Computed values

DFT-PBEsol run on GaInN2, (11-20)-oriented slab, thickness: approx. 8 Å, indexing: ordered cell, substitution: Sb for outermost In finished: E_vac − E_CBM = 3.69 eV
DFT-PBEsol run on rock-salt gallium mononitride (Fm-3m, no. 225) finished: cell length a = 4.221 Å, density ρ = 7.395 g/cm³, mean nearest-neighbor separation = 2.111 Å, avg. distance from Ga to its 6 NNs = 2.111 Å [observed: GaN (zincblende, wurtzite): density = 6.1 g/cm³ (300 K)]
DFT-PBE run on Hg2MgSeTe2 (I-4m2), (100) surface, 4.6 Å film finished: E_vac − E_CBM = 4.15 eV
DFT-PBE run on beta-Si3N4 (P63/m), (0001) surface, 7.3 Å film finished: E_vac − E_CBM = 3.80 eV [observed: Si3N4 (amorphous): electron affinity = 2 eV]
rev-vdW-DF2 run on FePS3 (C2/m), sheet, 2 layers finished: largest atomic spin magnetic moment = 3.125 μ_B
MACE-MPA-0 (machine-learned potential) run on monoclinic MoSeTe (Cm, no. 8), neutral missing tellurium atom (site 4 of 4), 24-atom supercell, referenced to the pure elements (remark: doubtful: it includes the strain energy of another functional's geometry) finished: formation energy = 2.08 eV
DFT-PBE run on hexagonal ZrHf5N6 (P-6m2, no. 187), neutral missing nitrogen atom (site 2 of 3), 48-atom supercell, referenced to the pure elements (remark: doubtful) finished: formation energy = 3.43 eV
DFT-PBE run on hexagonal Sn2Mo (P6222, no. 180), (0001) surface, 9.8 Å thick film (remark: doubtful: it includes the strain energy of another functional's geometry) finished: γ_surf = 0.94 J/m2
r2SCAN+rVV10 run on trigonal Ga2TeSe (P3m1, no. 156), 2D slab, number of layers: 3 (remark: doubtful) finished: ionization energy = 5.69 eV
DFT-r2SCAN run on tetragonal WIn2O6 (P42/mnm, no. 136), (0 0 1) surface, 19.3 Å thick film finished: calculated smallest valence-to-conduction band gap at the same k-point = 1.906 eV
DFT-PBE run on hexagonal MoN (molybdenum mononitride) (P63/mmc, no. 194), neutral missing molybdenum atom (site 2 of 2), simulation box of 32 atoms finished: average outward breathing displacement of the defect's nearest neighbours = 0.006 Å, maximum host-atom displacement = 0.093 Å
rev-vdW-DF2 run on tetragonal Pb3MgO4 (P4mm, no. 99), lead-site thallium (site 3 of 3), 1 in every 12 substituted finished: cell length a = 4.020 Å, cell length c = 9.128 Å, average nearest-neighbor distance at the 4-coordinate dopant site = 2.442 Å, volume change per atom = -1.506 %
revPBE+D3 run on trigonal Ga2SeS (P3m1, no. 156), 2D slab, layer number N = 1 (remark: doubtful) finished: ionization energy = 6.04 eV
PET-OMat-S (machine-learned potential) run on SnSi2Ge3 (Cm), (010) surface, 8.1 Å film, hydrogen-capped finished: excess energy per unit surface area vs. the bulk and free H2 molecules = 0.184 J/m2
DFT-PBE run on monoclinic Al2GaN3 (Pm, no. 6) finished: avg. distance from Ga to its 4 NNs = 1.964 Å
DFT-PBEsol run on rhombohedral NiGe (nickel monogermanide) (R-3m, no. 166), (11-20) surface, 7.0 Å thick film finished: density of states within about 0.2 eV of the Fermi energy = 0.637 states/eV per atom
DFT-PBEsol run on orthorhombic Mo2Ta (Fmmm, no. 69), (1 0 0) surface, 9.5 Å thick film finished: calculated Eg = 0.00 eV
PET-MAD-S 1.6 (machine-learned potential) run on cubic Mg7Li (Im-3m, no. 229) finished: K0 = 35 GPa
DFT-PBEsol run on trigonal Sn3SeTe2 (P-3m1, no. 164), (10-10) surface, 3.8 Å thick film finished: mean nearest-neighbor separation = 2.844 Å, vertical distance between the film's topmost and bottommost nuclei = 2.178 Å, closest atom–atom distance = 2.790 Å
DFT-r2SCAN run on orthorhombic SnNiCu2 (Cmcm, no. 63), (0 0 1) surface, 6.5 Å thick film (remark: doubtful: it includes the strain energy of another functional's geometry) finished: γ_surf = 1.23 J/m2
rSCAN run on SiGe (Pmma), (001) surface, 22.2 Å film, hydrogen-capped finished: E_vac − E_CBM = 3.82 eV
PET-OMat-S (machine-learned potential) run on trigonal Al2Zn (P-3m1, no. 164), aluminum-site silicon (next to 12 Al), 1 in every 16 substituted finished: energy of substitution = 0.33 eV
PBE+D3(BJ) run on rhombohedral Zn3BeS3Se (R3m, no. 160) finished: calculated Eg = 1.96 eV
DFT-PBEsol run on cubic SnAgNi2 (Fm-3m, no. 225) finished: volume = 14.1 Å3/atom